Relaxed structures from a DFT study of the gas-phase oxidative addition NbHCp2 + Si2H6 → NbH(SiH3)2Cp2

They can include metastable forms and fragments. Learned potentials proposed many of the starting structures.

A free molecule (10 C, 17 H, 1 Nb and 2 Si atoms, singlet), relaxed in ωB97X-D3(BJ):
30
pbc="F F F"
Nb 0.036 -0.039 -0.009
C 2.334 -0.25 0.498
H 3.048 -0.569 -0.26
C 1.617 -1.101 1.389
H 1.683 -2.187 1.433
C 0.81 -0.288 2.228
H 0.207 -0.634 3.065
C 1.013 1.067 1.834
H 0.524 1.936 2.27
C 1.975 1.094 0.781
H 2.409 1.982 0.326
C -0.319 -0.256 -2.353
H -0.094 0.509 -3.093
C -1.568 -0.454 -1.693
H -2.442 0.188 -1.782
C -1.481 -1.64 -0.906
H -2.294 -2.11 -0.355
C -0.165 -2.151 -1.048
H 0.222 -3.049 -0.569
C 0.551 -1.299 -1.94
H 1.582 -1.429 -2.264
H -1.136 1.256 0.29
Si -1.97 -0.27 1.558
H -3.295 -0.093 0.888
H -1.966 0.689 2.705
H -2.075 -1.621 2.217
Si 0.165 2.269 -1.1
H 1.337 2.438 -2.031
H -1.019 2.614 -1.946
H 0.311 3.398 -0.131

The reactants' complex (10 C, 17 H, 1 Nb and 2 Si atoms, triplet), relaxed in ωB97X-D3(BJ):
30
pbc="F F F"
Nb 0.27 -0.764 0.483
C 0.988 -0.643 2.761
H 1.687 -1.373 3.169
C -0.43 -0.759 2.739
H -1.01 -1.591 3.136
C -0.96 0.414 2.125
H -2.016 0.637 1.969
C 0.131 1.253 1.768
H 0.063 2.234 1.299
C 1.331 0.594 2.153
H 2.339 0.979 2.014
C -0.605 -1.13 -1.717
H -0.722 -0.325 -2.441
C -1.575 -1.556 -0.768
H -2.566 -1.124 -0.628
C -1.031 -2.661 -0.051
H -1.533 -3.222 0.738
C 0.275 -2.918 -0.555
H 0.952 -3.702 -0.22
C 0.538 -1.965 -1.576
H 1.453 -1.892 -2.16
H 1.86 -0.32 -0.159
Si -1.075 2.557 -1.612
H -1.702 1.6 -0.666
H -1.72 2.372 -2.943
H -1.381 3.936 -1.14
Si 1.234 2.337 -1.859
H 1.639 3.473 -2.739
H 1.607 1.078 -2.546
H 1.957 2.481 -0.573
